Crystal & Space group & System & Theory & Remark & Effective mass of electrons [mₑ] \\
\hline
orthorhombic GeHf$_{3}$O$_{8}$ & Cmmm & - & rev-vdW-DF2 & - & 0.55 \\
monoclinic Sc$_{2}$TiSiO$_{7}$ & Cm & [100] axis strained by +1%, remaining dimensions unchanged & optB88-vdW & doubtful & 3.07 \\